Relaxed structures from a DFT study of the N-terminated rock-salt TaN(111) / Al-terminated θ-CuAl2(110) junction

They can include metastable forms and reference structures, such as a clean host or a free molecule. Learned potentials proposed many of the starting structures, and made any amorphous part.

The stack (Al30Cu18N28Ta28), relaxed in r2SCAN under constraints:
104
Lattice="8.291 0 0 -4.2113 7.2174 0 0 0 34" pbc="T T F"
Ta 1.727 0.368 6.5
Ta 7.048 1.399 6.5
Ta 4.078 2.43 6.5
Ta 1.107 3.461 6.5
Ta -1.863 4.492 6.5
Ta 3.457 5.523 6.5
Ta 0.487 6.554 6.5
N 3.507 0.709 7.751
N 0.536 1.74 7.751
N 5.857 2.771 7.751
N 2.886 3.802 7.751
N -0.084 4.833 7.751
N -3.055 5.864 7.751
N 2.266 6.895 7.751
Ta 8.257 0.018 9.001
Ta 5.286 1.049 9.001
Ta 2.316 2.08 9.001
Ta -0.655 3.111 9.001
Ta 4.666 4.142 9.001
Ta 1.695 5.173 9.001
Ta -1.275 6.205 9.001
N -1.902 4.295 10.246
N 0.682 6.572 10.229
N 1.614 0.523 10.256
N 7.058 1.349 10.258
N 4.081 2.498 10.272
N 1.157 3.452 10.271
N 3.433 5.476 10.255
Ta -2.915 5.889 11.339
Ta 3.492 0.587 11.351
Ta -0.188 4.962 11.395
Ta 0.467 1.849 11.68
Ta 5.833 2.648 11.676
Ta 2.851 3.825 11.724
Ta 2.352 6.772 11.718
N 4.797 4.242 12.715
N -1.289 6.244 12.723
N -4.06 7.177 12.723
N 5.185 0.817 12.757
N 2.314 1.919 12.759
N -0.71 3.343 12.763
N 1.465 5.198 12.842
Ta 7.064 1.427 13.809
Ta 4.135 2.392 13.879
Ta 1.159 3.433 14.042
Ta 3.453 5.445 13.954
Ta 1.741 0.345 14.226
Ta -1.913 4.354 14.198
Ta 0.694 6.578 14.309
N 3.533 0.658 15.062
N 0.481 1.659 15.097
N 5.838 2.708 15.123
N 2.945 3.703 15.093
N -0.13 4.88 15.141
N -2.979 5.848 15.057
N 2.449 6.944 15.143
Al 7.763 0.672 16.534
Al 3.414 3.276 16.865
Al -0.501 5.306 16.971
Cu 3.585 0.672 17.151
Cu 5.654 2.069 17.195
Cu -2.694 6.568 17.415
Cu -0.509 2.983 17.817
Cu 3.48 5.57 17.815
Cu 1.482 4.297 17.961
Al 1.426 6.85 18.191
Al 1.571 1.762 18.251
Al 5.612 4.269 18.34
Al 4.321 1.818 19.501
Al -1.305 6.755 19.578
Al 7.02 1.793 19.747
Al 4.259 6.779 19.75
Al 3.025 4.138 19.842
Al -0.055 4.406 19.844
Al 1.527 1.867 21.037
Al 1.458 6.711 20.996
Al 5.635 4.287 21.086
Cu 3.602 0.679 21.822
Cu 5.635 1.877 21.832
Cu 1.489 4.29 21.829
Cu -2.653 6.698 21.846
Cu -0.577 3.063 21.864
Cu 3.556 5.512 21.853
Al 7.742 0.679 22.62
Al 3.574 3.085 22.62
Al -0.593 5.49 22.62
Al 5.004 0.635 23.969
Al 2.189 0.723 23.969
Al 0.837 3.04 23.969
Al 6.312 3.129 23.969
Al 4.96 5.446 23.969
Al 2.145 5.535 23.969
Al 7.742 0.679 25.318
Al 3.574 3.085 25.318
Al -0.593 5.49 25.318
Cu 3.596 0.679 26.11
Cu 5.658 1.882 26.11
Cu -0.571 3.085 26.11
Cu 1.491 4.287 26.11
Cu 3.552 5.49 26.11
Cu -2.677 6.693 26.11
Al 1.513 1.882 26.902
Al 5.636 4.287 26.902
Al 1.469 6.693 26.902

The stack (Al30Cu18N28Ta28), relaxed in r2SCAN under constraints:
104
Lattice="8.291 0 0 -4.2113 7.2174 0 0 0 34" pbc="T T F"
Ta 1.727 0.368 6.5
Ta 7.048 1.399 6.5
Ta 4.078 2.43 6.5
Ta 1.107 3.461 6.5
Ta -1.863 4.492 6.5
Ta 3.457 5.523 6.5
Ta 0.487 6.554 6.5
N 3.507 0.709 7.751
N 0.536 1.74 7.751
N 5.857 2.771 7.751
N 2.886 3.802 7.751
N -0.084 4.833 7.751
N -3.055 5.864 7.751
N 2.266 6.895 7.751
Ta 8.257 0.018 9.001
Ta 5.286 1.049 9.001
Ta 2.316 2.08 9.001
Ta -0.655 3.111 9.001
Ta 4.666 4.142 9.001
Ta 1.695 5.173 9.001
Ta -1.275 6.205 9.001
N 7.222 1.314 10.249
N 3.988 2.553 10.232
N 1.049 3.598 10.226
N -1.897 4.494 10.194
N 3.514 5.486 10.242
N 1.73 0.271 10.252
N 0.55 6.469 10.252
Ta 5.882 2.627 11.315
Ta 3.62 0.742 11.444
Ta 0.776 1.85 11.492
Ta 2.754 3.808 11.638
Ta -0.284 4.895 11.633
Ta 2.313 6.893 11.6
Ta -2.94 5.799 11.68
N 0.14 0.101 12.681
N -0.663 3.036 12.676
N 4.676 3.933 12.682
N 5.257 1.041 12.75
N 2.489 1.969 12.85
N 1.457 5.293 12.826
N -1.166 6.411 12.929
Ta 3.443 5.526 13.782
Ta 7.052 1.224 13.893
Ta 1.275 3.418 13.936
Ta -1.907 4.511 13.884
Ta 1.644 0.27 14.212
Ta 4.176 2.485 14.213
Ta 0.432 6.309 14.456
N 5.993 2.69 15.044
N 2.266 6.849 15.047
N 3.54 0.713 15.133
N 0.481 1.768 15.092
N 3.021 3.873 15.102
N -3.176 5.805 15.121
N -0.16 4.565 15.194
Al -0.684 2.91 16.216
Al 3.959 5.09 16.531
Al 3.8 0.588 17.012
Cu 1.838 6.551 17.176
Cu -0.286 5.293 17.408
Cu -0.228 0.501 17.674
Cu 1.742 1.787 17.768
Cu 3.852 2.919 17.816
Cu -2.369 4.089 17.802
Al 5.99 1.676 18.286
Al 1.796 4.224 18.311
Al -2.384 6.497 18.313
Al 0.392 6.464 19.601
Al -0.926 4.079 19.745
Al 3.092 6.499 19.679
Al 3.216 1.556 19.801
Al 0.341 1.739 19.789
Al 4.473 4.201 19.83
Al 5.924 1.663 21.064
Al 1.739 4.09 21.095
Al -2.422 6.476 21.085
Cu 7.991 0.454 21.868
Cu 1.765 1.665 21.87
Cu 3.836 2.868 21.868
Cu 5.907 4.072 21.882
Cu -0.337 5.297 21.863
Cu 1.714 6.488 21.855
Al 3.847 0.463 22.645
Al -0.32 2.869 22.645
Al 3.804 5.274 22.645
Al 1.11 0.418 23.994
Al 6.585 0.507 23.994
Al 5.233 2.824 23.994
Al 2.418 2.913 23.994
Al 1.066 5.23 23.994
Al -1.75 5.319 23.994
Al 3.847 0.463 25.343
Al -0.32 2.869 25.343
Al 3.804 5.274 25.343
Cu 7.993 0.463 26.135
Cu 1.764 1.666 26.135
Cu 3.826 2.869 26.135
Cu 5.887 4.071 26.135
Cu -0.342 5.274 26.135
Cu 1.72 6.477 26.135
Al 5.909 1.666 26.927
Al 1.742 4.071 26.927
Al -2.426 6.477 26.927

The stack (Al30Cu18N28Ta28), relaxed in r2SCAN under constraints:
104
Lattice="8.291 0 0 -4.2113 7.2174 0 0 0 34" pbc="T T F"
Ta 1.727 0.368 6.5
Ta 7.048 1.399 6.5
Ta 4.078 2.43 6.5
Ta 1.107 3.461 6.5
Ta -1.863 4.492 6.5
Ta 3.457 5.523 6.5
Ta 0.487 6.554 6.5
N 3.507 0.709 7.751
N 0.536 1.74 7.751
N 5.857 2.771 7.751
N 2.886 3.802 7.751
N -0.084 4.833 7.751
N -3.055 5.864 7.751
N 2.266 6.895 7.751
Ta 8.257 0.018 9.001
Ta 5.286 1.049 9.001
Ta 2.316 2.08 9.001
Ta -0.655 3.111 9.001
Ta 4.666 4.142 9.001
Ta 1.695 5.173 9.001
Ta -1.275 6.205 9.001
N 4.066 2.442 10.225
N -1.838 4.493 10.223
N 3.476 5.446 10.167
N 0.496 6.546 10.243
N 1.823 0.214 10.262
N 6.928 1.493 10.254
N 1.189 3.572 10.264
Ta 0.573 1.698 11.273
Ta 2.453 6.87 11.513
Ta 3.581 0.752 11.605
Ta 5.76 2.848 11.631
Ta -3.194 5.701 11.643
Ta 3.013 3.94 11.729
Ta -0.07 4.86 11.657
N 0.005 0.113 12.733
N 2.233 2.208 12.694
N -0.653 3.022 12.721
N -1.374 6.177 12.664
N 5.489 1.082 12.757
N 1.784 5.28 12.785
N 4.255 4.6 13.375
Ta 1.791 0.41 13.795
Ta 0.475 6.624 13.838
Ta -1.979 4.455 13.947
Ta 4.148 2.487 13.953
Ta 0.962 3.679 13.998
Ta 7.132 1.517 14.22
N 0.651 1.793 15.033
N 3.418 0.727 15.115
N -0.171 4.977 15.105
N 2.289 6.961 15.096
N 5.911 2.788 15.155
Ta 3.546 5.417 15.171
N -2.825 5.984 15.242
N 2.729 3.58 15.277
Al -1.18 6.252 16.194
Al 2.165 2.045 16.263
Al 6.375 0.07 17.025
Cu 6.321 2.59 17.208
Cu 0.115 3.945 17.567
Cu 4.368 6.192 17.736
Cu 4.329 1.337 17.789
Cu 2.355 4.931 17.762
Cu 2.2 0.358 18.087
Al 0.076 1.514 18.202
Al 4.444 3.758 18.45
Al 0.149 6.191 18.555
Al -1.159 3.751 19.702
Al 5.839 1.366 19.76
Al 1.606 3.756 19.761
Al -2.529 6.043 19.889
Al 2.931 6.228 19.853
Al 3.082 1.523 19.986
Al 0.29 1.377 21.02
Al 4.432 3.773 21.207
Al 0.233 6.163 21.236
Cu 6.517 2.565 21.941
Cu 0.266 3.748 21.919
Cu 4.369 6.198 21.948
Cu 2.362 0.165 21.974
Cu 4.466 1.353 21.994
Cu 2.318 4.96 21.964
Al 6.521 0.159 22.734
Al 2.354 2.565 22.734
Al -1.814 4.971 22.734
Al 3.783 0.115 24.083
Al 0.968 0.204 24.083
Al -0.384 2.521 24.083
Al 5.092 2.609 24.083
Al 3.74 4.927 24.083
Al 0.924 5.015 24.083
Al 6.521 0.159 25.432
Al 2.354 2.565 25.432
Al -1.814 4.971 25.432
Cu 2.376 0.159 26.224
Cu 4.438 1.362 26.224
Cu 6.499 2.565 26.224
Cu 0.27 3.768 26.224
Cu 2.332 4.971 26.224
Cu 4.394 6.174 26.224
Al 0.292 1.362 27.016
Al 4.416 3.768 27.016
Al 0.248 6.174 27.016

The stack (Al30Cu18N28Ta28), relaxed in r2SCAN under constraints:
104
Lattice="8.291 0 0 -4.2113 7.2174 0 0 0 34" pbc="T T F"
Ta 1.727 0.368 6.5
Ta 7.048 1.399 6.5
Ta 4.078 2.43 6.5
Ta 1.107 3.461 6.5
Ta -1.863 4.492 6.5
Ta 3.457 5.523 6.5
Ta 0.487 6.554 6.5
N 3.507 0.709 7.751
N 0.536 1.74 7.751
N 5.857 2.771 7.751
N 2.886 3.802 7.751
N -0.084 4.833 7.751
N -3.055 5.864 7.751
N 2.266 6.895 7.751
Ta 8.257 0.018 9.001
Ta 5.286 1.049 9.001
Ta 2.316 2.08 9.001
Ta -0.655 3.111 9.001
Ta 4.666 4.142 9.001
Ta 1.695 5.173 9.001
Ta -1.275 6.205 9.001
N 1.819 0.294 10.247
N -1.791 4.611 10.218
N 3.52 5.579 10.25
N 0.498 6.539 10.244
N 7.024 1.276 10.258
N 4.065 2.15 10.276
N 0.985 3.663 10.27
Ta 0.623 1.81 11.318
Ta 5.872 2.849 11.307
Ta 2.926 3.691 11.319
Ta 2.219 6.817 11.642
Ta -0.191 5.009 11.731
Ta -2.962 5.89 11.662
Ta 3.518 0.496 11.77
N -0.682 3.11 12.647
N 0.068 0.098 12.671
N 5.285 1.191 12.696
N 2.36 2.029 12.733
N 4.663 4.039 12.725
N 1.699 4.991 12.673
N -0.614 6.308 13.494
Ta 3.385 5.54 13.841
Ta 7.015 1.176 13.891
Ta -1.858 4.602 13.948
Ta 1.799 0.21 14.043
Ta 1.218 3.374 14.004
Ta 4.224 2.436 14.235
N 0.433 1.75 14.941
N 2.916 3.757 14.93
N 5.987 2.705 15.056
N -3.167 5.853 15.134
N 2.242 6.805 15.059
N 3.515 0.875 15.315
N -0.111 4.417 15.268
Ta 0.399 6.353 15.385
Al -0.685 2.846 16.211
Al 4.314 5.99 16.893
Al 3.886 1.227 17.207
Cu 1.965 7.192 17.723
Cu -0.056 1.156 17.948
Cu 4.046 3.632 17.948
Cu -2.126 4.767 18.037
Cu -0.129 6.081 18.002
Cu 1.944 2.441 18.063
Al 6.142 2.361 18.542
Al 1.991 4.864 18.559
Al -2.241 7.202 18.694
Al 3.296 7.18 20.021
Al 4.76 0.04 20.07
Al 0.553 2.411 20.082
Al 3.398 2.364 20.086
Al -0.722 4.783 20.067
Al 4.695 4.855 20.078
Al 6.124 2.388 21.354
Al 1.963 4.805 21.396
Al -2.217 7.199 21.449
Cu -0.092 1.186 22.2
Cu 1.973 2.395 22.195
Cu 4.042 3.595 22.204
Cu -2.18 4.785 22.179
Cu -0.123 5.999 22.206
Cu 1.935 7.207 22.188
Al 4.062 1.186 22.971
Al -0.105 3.592 22.971
Al 4.018 5.998 22.971
Al 1.324 1.142 24.32
Al 6.8 1.231 24.32
Al 5.448 3.548 24.32
Al 2.633 3.636 24.32
Al -1.535 6.042 24.32
Al 1.281 5.954 24.32
Al 4.062 1.186 25.669
Al -0.105 3.592 25.669
Al 4.018 5.998 25.669
Cu -0.083 1.186 26.461
Cu 1.979 2.389 26.461
Cu 4.04 3.592 26.461
Cu -2.189 4.795 26.461
Cu -0.127 5.998 26.461
Cu 1.935 7.201 26.461
Al 6.124 2.389 27.253
Al 1.957 4.795 27.253
Al -2.211 7.201 27.253

The stack (Al30Cu18N28Ta28), relaxed in r2SCAN under constraints:
104
Lattice="8.291 0 0 -4.2113 7.2174 0 0 0 34" pbc="T T F"
Ta 1.727 0.368 6.5
Ta 7.048 1.399 6.5
Ta 4.078 2.43 6.5
Ta 1.107 3.461 6.5
Ta -1.863 4.492 6.5
Ta 3.457 5.523 6.5
Ta 0.487 6.554 6.5
N 3.507 0.709 7.751
N 0.536 1.74 7.751
N 5.857 2.771 7.751
N 2.886 3.802 7.751
N -0.084 4.833 7.751
N -3.055 5.864 7.751
N 2.266 6.895 7.751
Ta 8.257 0.018 9.001
Ta 5.286 1.049 9.001
Ta 2.316 2.08 9.001
Ta -0.655 3.111 9.001
Ta 4.666 4.142 9.001
Ta 1.695 5.173 9.001
Ta -1.275 6.205 9.001
N 1.777 0.352 10.12
N 4.124 2.392 10.238
N -1.85 4.467 10.248
N 0.416 6.502 10.249
N 7.046 1.555 10.272
N 1.061 3.554 10.262
N 3.517 5.345 10.28
Ta 2.345 6.907 11.263
Ta 0.677 1.675 11.475
Ta 3.397 0.617 11.588
Ta 2.839 3.648 11.625
Ta -3.024 6.023 11.556
Ta 5.778 2.875 11.69
Ta -0.188 4.882 11.715
N 8.194 0.065 12.705
N 5.313 0.959 12.662
N -0.644 2.96 12.725
N 1.79 5.243 12.678
N 4.571 4.365 12.756
N 2.225 1.758 12.995
N -1.484 6.344 13.038
Ta 4.089 2.483 13.853
Ta 1.144 3.428 13.865
Ta -1.859 4.412 14.005
Ta 0.493 6.417 13.977
Ta 7.081 1.369 14.128
Ta 3.4 5.399 14.186
Ta 1.925 0.417 14.642
N 2.297 6.883 14.989
N 0.484 1.73 15.104
N 5.809 2.652 15.086
N 2.863 3.745 15.123
N -0.031 4.751 15.102
N 3.779 0.75 15.189
N -3.144 5.867 15.174
Al 4.912 1.659 16.556
Al 0.454 4.284 16.868
Al -3.483 6.267 17.029
Cu 0.657 1.654 17.17
Cu 2.715 3.077 17.183
Cu 6.894 0.371 17.628
Cu 4.849 3.952 17.872
Cu 0.562 6.563 17.883
Cu -1.454 5.302 18.006
Al 2.715 0.634 18.164
Al -1.336 2.775 18.337
Al 2.665 5.238 18.386
Al 1.424 2.793 19.53
Al 0.008 0.515 19.703
Al 5.554 0.553 19.837
Al 4.114 2.788 19.826
Al 0.093 5.105 19.894
Al -2.974 5.363 19.902
Al 2.743 0.482 21.017
Al -1.395 2.856 21.133
Al 2.719 5.272 21.151
Cu 6.927 0.465 21.935
Cu 0.687 1.668 21.892
Cu 2.716 2.862 21.896
Cu 4.793 4.055 21.949
Cu -1.433 5.285 21.894
Cu 0.633 6.496 21.912
Al 4.821 1.667 22.691
Al 0.654 4.073 22.691
Al -3.514 6.479 22.691
Al 2.083 1.623 24.04
Al -0.732 1.712 24.04
Al -2.084 4.029 24.04
Al 3.392 4.117 24.04
Al 2.04 6.435 24.04
Al -0.776 6.523 24.04
Al 4.821 1.667 25.389
Al 0.654 4.073 25.389
Al -3.514 6.479 25.389
Cu 6.905 0.465 26.181
Cu 0.676 1.667 26.181
Cu 2.738 2.87 26.181
Cu 4.799 4.073 26.181
Cu -1.43 5.276 26.181
Cu 0.632 6.479 26.181
Al 2.76 0.465 26.973
Al -1.408 2.87 26.973
Al 2.716 5.276 26.973

The stack (Al30Cu18N28Ta28), relaxed in r2SCAN under constraints:
104
Lattice="8.291 0 0 -4.2113 7.2174 0 0 0 34" pbc="T T F"
Ta 1.727 0.368 6.5
Ta 7.048 1.399 6.5
Ta 4.078 2.43 6.5
Ta 1.107 3.461 6.5
Ta -1.863 4.492 6.5
Ta 3.457 5.523 6.5
Ta 0.487 6.554 6.5
N 3.507 0.709 7.751
N 0.536 1.74 7.751
N 5.857 2.771 7.751
N 2.886 3.802 7.751
N -0.084 4.833 7.751
N -3.055 5.864 7.751
N 2.266 6.895 7.751
Ta 8.257 0.018 9.001
Ta 5.286 1.049 9.001
Ta 2.316 2.08 9.001
Ta -0.655 3.111 9.001
Ta 4.666 4.142 9.001
Ta 1.695 5.173 9.001
Ta -1.275 6.205 9.001
N 1.765 0.318 10.232
N 7.113 1.267 10.215
N 1.149 3.308 10.233
N 3.479 5.6 10.187
N 4.039 2.369 10.264
N -2.004 4.661 10.252
N 0.558 6.623 10.267
Ta 5.982 2.77 11.328
Ta -0.093 4.742 11.338
Ta 2.89 3.92 11.479
Ta 0.52 1.566 11.607
Ta 3.494 0.606 11.683
Ta 2.464 6.843 11.747
Ta -3.241 5.885 11.751
N 5.419 1.081 12.677
N 2.262 2.139 12.651
N -0.658 3.094 12.73
N 4.767 4.07 12.688
N 1.586 5.195 12.719
N -1.349 5.958 12.741
N 3.808 6.553 13.51
Ta 4.087 2.413 13.742
Ta 1.673 0.297 13.932
Ta 1.133 3.555 13.929
Ta 0.358 6.628 13.934
Ta 7.267 1.296 14.001
Ta -1.845 4.417 14.254
N 5.842 2.666 15.004
N -0.074 4.792 14.978
N 3.529 0.897 15.123
N 0.697 1.803 15.077
N 2.834 3.736 15.116
N -2.873 5.768 15.327
N 1.998 7.132 15.314
Ta 3.374 5.649 15.403
Al 5.216 1.271 16.244
Al 2.289 2.094 16.166
Al -2.533 5.654 17.214
Cu 5.739 3.175 17.986
Cu -0.497 4.411 17.95
Cu 1.588 5.614 17.964
Cu 3.685 6.728 17.989
Cu 3.734 1.922 18.131
Cu 1.625 0.783 18.157
Al -0.486 1.965 18.63
Al 3.608 4.329 18.567
Al -0.464 6.773 18.69
Al 0.951 4.324 20.037
Al 5.166 1.891 20.143
Al -1.824 4.347 20.122
Al -3.2 6.665 20.14
Al 2.301 6.79 20.098
Al 2.322 2.006 20.181
Al 3.726 4.341 21.417
Al -0.407 1.932 21.455
Al -0.441 6.72 21.477
Cu -0.412 4.32 22.245
Cu 1.645 5.524 22.214
Cu 3.695 6.744 22.248
Cu 1.687 0.713 22.256
Cu 3.747 1.929 22.253
Cu 5.801 3.139 22.265
Al 5.832 0.721 23.021
Al 1.664 3.127 23.021
Al -2.503 5.533 23.021
Al 3.094 0.677 24.37
Al 0.279 0.765 24.37
Al -1.073 3.083 24.37
Al 4.402 3.171 24.37
Al 3.05 5.488 24.37
Al 0.235 5.577 24.37
Al 5.832 0.721 25.719
Al 1.664 3.127 25.719
Al -2.503 5.533 25.719
Cu 1.686 0.721 26.511
Cu 3.748 1.924 26.511
Cu 5.81 3.127 26.511
Cu -0.419 4.33 26.511
Cu 1.643 5.533 26.511
Cu 3.704 6.736 26.511
Al -0.397 1.924 27.303
Al 3.726 4.33 27.303
Al -0.441 6.736 27.303

The stack (Al28Cu17N28Ta28), relaxed in r2SCAN under constraints:
101
Lattice="8.291 0 0 -4.2113 7.2174 0 0 0 34" pbc="T T F"
Ta 1.727 0.368 6.5
Ta 7.048 1.399 6.5
Ta 4.078 2.43 6.5
Ta 1.107 3.461 6.5
Ta -1.863 4.492 6.5
Ta 3.457 5.523 6.5
Ta 0.487 6.554 6.5
N 3.507 0.709 7.751
N 0.536 1.74 7.751
N 5.857 2.771 7.751
N 2.886 3.802 7.751
N -0.084 4.833 7.751
N -3.055 5.864 7.751
N 2.266 6.895 7.751
Ta 8.257 0.018 9.001
Ta 5.286 1.049 9.001
Ta 2.316 2.08 9.001
Ta -0.655 3.111 9.001
Ta 4.666 4.142 9.001
Ta 1.695 5.173 9.001
Ta -1.275 6.205 9.001
N 1.938 0.381 10.235
N 6.964 1.532 10.227
N 4.048 2.513 10.228
N 3.413 5.358 10.24
N 1.109 3.478 10.258
N -1.816 4.43 10.27
N 0.489 6.452 10.278
Ta 0.526 1.57 11.37
Ta -3.111 5.942 11.376
Ta 2.42 6.928 11.396
Ta 3.711 0.767 11.549
Ta 5.744 2.741 11.681
Ta 2.803 3.774 11.71
Ta -0.074 4.779 11.723
N 2.249 1.936 12.709
N -0.653 2.874 12.723
N -1.321 6.299 12.723
N 5.482 0.898 12.827
N 4.597 4.329 12.758
N 1.856 5.325 12.793
N 4.072 7.192 12.775
Ta 4.126 2.393 13.85
Ta 1.099 3.48 13.901
Ta -1.818 4.424 13.905
Ta 1.784 0.352 14.123
Ta 0.495 6.403 14.05
Ta 7.029 1.443 14.217
Ta 3.453 5.43 14.338
N 2.875 3.692 15.015
N -2.995 5.869 15.021
N 3.528 0.673 15.099
N 0.571 1.7 15.053
N -0.125 4.811 15.105
N 2.306 6.886 15.136
N 5.859 2.723 15.158
Al 3.412 1.233 16.885
Cu 0.899 2.496 16.882
Cu -0.84 4.444 16.881
Cu 5.115 5.415 16.925
Cu 3.108 3.784 16.962
Cu 2.828 6.449 16.991
Al 5.532 2.894 17.069
Al 0.843 0.361 18.016
Al 1.111 5.067 18.013
Al 6.036 0.583 18.749
Al -0.57 2.714 18.921
Al 2.218 2.64 19.039
Al -1.904 5.076 19.041
Al 3.637 5.181 18.985
Al 3.434 0.27 19.265
Al 4.94 2.689 20.305
Al 0.831 0.279 20.614
Al 0.743 5.103 20.591
Cu 7.013 1.485 21.096
Cu 2.85 3.884 21.149
Cu 4.904 5.045 21.131
Cu 4.984 0.302 21.169
Cu 0.771 2.698 21.174
Cu -1.318 6.26 21.259
Al 2.871 1.478 21.96
Al -1.296 3.884 21.96
Al 2.828 6.29 21.96
Al 0.134 1.434 23.309
Al 5.609 1.523 23.309
Al 4.257 3.84 23.309
Al 1.442 3.929 23.309
Al 0.09 6.246 23.309
Al -2.726 6.334 23.309
Al 2.871 1.478 24.658
Al -1.296 3.884 24.658
Al 2.828 6.29 24.658
Cu 4.955 0.276 25.45
Cu 7.017 1.478 25.45
Cu 0.788 2.681 25.45
Cu 2.85 3.884 25.45
Cu 4.911 5.087 25.45
Cu -1.318 6.29 25.45
Al 0.81 0.276 26.242
Al 4.933 2.681 26.242
Al 0.766 5.087 26.242

The stack (Al30Cu18N28Ta28), relaxed in r2SCAN under constraints:
104
Lattice="8.291 0 0 -4.2113 7.2174 0 0 0 34" pbc="T T F"
Ta 1.727 0.368 6.5
Ta 7.048 1.399 6.5
Ta 4.078 2.43 6.5
Ta 1.107 3.461 6.5
Ta -1.863 4.492 6.5
Ta 3.457 5.523 6.5
Ta 0.487 6.554 6.5
N 3.507 0.709 7.751
N 0.536 1.74 7.751
N 5.857 2.771 7.751
N 2.886 3.802 7.751
N -0.084 4.833 7.751
N -3.055 5.864 7.751
N 2.266 6.895 7.751
Ta 8.257 0.018 9.001
Ta 5.286 1.049 9.001
Ta 2.316 2.08 9.001
Ta -0.655 3.111 9.001
Ta 4.666 4.142 9.001
Ta 1.695 5.174 9.001
Ta -1.275 6.205 9.001
N 7.1 1.34 10.242
N 3.999 2.5 10.231
N 1.099 3.449 10.224
N -1.711 4.419 10.248
N 3.353 5.507 10.241
N 0.527 6.511 10.168
N 1.773 0.493 10.27
Ta -3.022 5.848 11.251
Ta 3.715 0.673 11.521
Ta 5.815 2.706 11.506
Ta 2.767 3.86 11.641
Ta 0.047 4.956 11.649
Ta 0.479 1.825 11.657
Ta 2.155 6.802 11.654
N 2.354 1.973 12.695
N 4.716 4.243 12.688
N -1.358 6.221 12.667
N 4.073 7.134 12.694
N -0.746 3.298 12.765
N 5.351 0.938 12.865
N 1.621 5.325 13.01
Ta 4.166 2.421 13.814
Ta 7.094 1.476 13.957
Ta 1.181 3.48 13.956
Ta 3.439 5.419 14.045
Ta 1.759 0.402 14.111
Ta -1.811 4.506 14.197
N 0.566 1.691 14.955
N 5.857 2.813 14.953
N 2.977 3.685 15.093
N -3.002 5.899 15.055
N 3.475 0.887 15.192
N 2.479 6.941 15.227
N -0.119 4.849 15.262
Ta 0.558 6.707 15.748
Al 3.243 2.321 16.615
Al 3.166 7.085 17.011
Al -0.692 4.523 17.116
Cu -2.948 5.807 17.262
Cu 3.272 4.635 17.839
Cu 5.326 1.05 17.931
Cu -0.837 2.197 17.955
Cu 1.302 3.289 17.991
Cu -0.874 6.915 17.974
Al 5.35 3.473 18.335
Al 1.25 0.886 18.384
Al 1.253 5.802 18.581
Al 3.983 5.829 19.905
Al 6.776 0.933 19.993
Al 3.943 1.029 20.002
Al 2.664 3.399 20.026
Al -0.185 3.491 20.005
Al -1.588 5.796 19.998
Al 5.358 3.454 21.223
Al 1.219 1.009 21.254
Al 1.193 5.838 21.355
Cu 5.369 1.038 22.104
Cu -0.858 2.225 22.086
Cu 1.21 3.424 22.118
Cu 3.279 4.64 22.121
Cu -2.961 5.838 22.108
Cu -0.903 7.045 22.129
Al 3.291 2.232 22.886
Al -0.876 4.638 22.886
Al 3.248 7.043 22.886
Al 0.553 2.188 24.235
Al 6.029 2.276 24.235
Al 4.677 4.594 24.235
Al 1.862 4.682 24.235
Al 0.51 6.999 24.235
Al -2.305 7.088 24.235
Al 3.291 2.232 25.584
Al -0.876 4.638 25.584
Al 3.248 7.043 25.584
Cu 5.375 1.029 26.375
Cu -0.854 2.232 26.375
Cu 1.208 3.435 26.375
Cu 3.269 4.638 26.375
Cu -2.96 5.841 26.375
Cu -0.898 7.043 26.375
Al 1.229 1.029 27.167
Al 5.353 3.435 27.167
Al 1.186 5.841 27.167
